Simulation summary

compound	space group	method	result
dicalcium magnesium disilicate (Ca2MgSi2O7)	P2_1/c	r2SCAN	closest Si–O contact distance 1.61 angstrom; closest Mg–O contact distance 1.90 angstrom; closest Ca–O contact distance 2.28 angstrom
Ba2Co4O7Cl	P-1	HSE06	calculated band gap Eg 0.00 eV
Mg3Sn2O7	Cmc2_1	r2SCAN	pressure coefficient of the band gap dE_g/dP 45.2 meV/GPa; calculated change in band gap per unit volumetric strain -7.26 eV; incompressibility K 161 GPa
BaPdCuSb2	P4/nmm	r2SCAN	real part of the relative permittivity at 633 nm 1.3; imaginary part of the dielectric function at 633 nm 6.4
Bi2PdO4	P4/ncc	r2SCAN	6s orbital population per Bi atom (occupied states) 1.7; band center ε_6s − E_VBM of occupied Bi states -10.22 eV; 6p orbital population per Bi atom (occupied states) 1.4; band center ε_6p − E_VBM of occupied Bi states -5.19 eV; 4d orbital population per Pd atom (occupied states) 8.6; band center ε_4d − E_VBM of occupied Pd states -2.91 eV
Fr2PuO2Cl4	C2/m	r2SCAN+U	volume per atom 31.3 Å³ per atom
YRhCu	Cmcm	r2SCAN	450 nm reflectance 54 %; 550 nm reflectance 53 %; 633 nm reflectance 52 %; 650 nm reflectance 53 %
Y3Sc2S7	C2/m	r2SCAN	plasma energy ħω_p 2.02 eV; Fermi-surface rms average of vF 5.35 ×10⁵ m/s; ρλ 65.0 ×10⁻¹⁶ Ω m²; ħω_p,min 0.73 eV; largest intraband plasma frequency 3.10 eV; best-axis ρλ 28.4 ×10⁻¹⁶ Ω m²
Co2P3O10	P2_1/m	r2SCAN+U	3d orbital population per Co atom (occupied states) 6.9; band center ε_3d − E_VBM of occupied Co states -3.77 eV; 3p orbital population per P atom (occupied states) 1.1; band center ε_3p − E_VBM of occupied P states -6.26 eV; 2p orbital population per O atom (occupied states) 5.1; band center ε_2p − E_VBM of occupied O states -3.76 eV
Ag2TaSe4	P-42m	r2SCAN+rVV10	average QTAIM atomic volume of Ag 22.9 Å³; average QTAIM atomic volume of Ta 15.0 Å³; average QTAIM atomic volume of Se 34.3 Å³
RbHoSnBr6	P312	r2SCAN+rVV10	energy offset between the first and second valence bands 1.09 eV
C16H12Ag2N8	P-1	r2SCAN+rVV10	elastic constant C11 24.8 GPa; elastic constant C12 15.3 GPa; elastic constant C13 17.4 GPa; elastic constant C22 41.3 GPa; elastic constant C23 13.6 GPa; elastic constant C33 19.4 GPa
Mg2Ni7Al12	P-6	r2SCAN	σ_abs/V for a small spherical nanoparticle in water at λ = 400–700 nm 13 μm²/μm³; σ_abs/V for a small spherical nanoparticle in water at λ = 700–1350 nm 4.5 μm²/μm³
tristrontium phosphate (Sr3(PO4)2)	Cmce	r2SCAN	hole mass parallel to the c-axis 9.5 m0; mh* along b 26 m0
Sr2BiHfO6	P2_1/c	r2SCAN	calculated band gap including spin-orbit coupling 0.00 eV
Ta2BC	Cmcm	r2SCAN	lightness (L*) 73; color coordinate a* 0.00; CIELAB yellow-blue coordinate b* -2; CIELAB chroma 2